Computed values

1. BiSrO2I in Cmcm: DFT (r2SCAN) electrons per atom (filled shells, Bi 6s) 1.7, band centre from the valence band top (filled shells, Bi 6s) -8.19 eV, electrons per atom (filled shells, Bi 6p) 1.5, band centre from the valence band top (filled shells, Bi 6p) -3.10 eV, electrons per atom (filled shells, O 2p) 5.1, band centre from the valence band top (filled shells, O 2p) -2.03 eV
2. PtSr2Si3 in P6/mmm: DFT (r2SCAN) electrons per atom (filled shells, Pt 5d) 9.2, band centre from the Fermi level (filled shells, Pt 5d) -3.42 eV, electrons per atom (filled shells, Si 3p) 3.3, band centre from the Fermi level (filled shells, Si 3p) -2.83 eV
3. Ga2PtPd in P21: DFT (r2SCAN) electrons per atom (filled shells, Pd 4d) 9.3, band centre from the Fermi level (filled shells, Pd 4d) -3.50 eV, electrons per atom (filled shells, Pt 5d) 9.0, band centre from the Fermi level (filled shells, Pt 5d) -3.75 eV, electrons per atom (filled shells, Ga 4s) 1.1, band centre from the Fermi level (filled shells, Ga 4s) -7.13 eV
4. C8H8Br2CdN2S2 in P-1: r2SCAN+rVV10 electrons per atom (filled shells, N 2p) 3.6, band centre from the valence band top (filled shells, N 2p) -4.56 eV, electrons per atom (filled shells, H 1s) 0.6, band centre from the valence band top (filled shells, H 1s) -5.56 eV, electrons per atom (filled shells, Cd 4d) 10, band centre from the valence band top (filled shells, Cd 4d) -7.18 eV